Computed values

[VASP (PBEsol)] 4H-SiC crystal grown in hydrogen (10^−3 bar, 1700 °C, anion share 1) with Al incorporated at 10^20.7 cm⁻³ and then heat-treated at 1250 °C (remark: hydrogen from H2 or its compound with the anion, whichever gives it the lower chemical potential): log₁₀ of the free-hole density nh in cm⁻³ = 20.70, acceptor energy level = 0.160 eV, chemical potential excess over saturation = 0.399 eV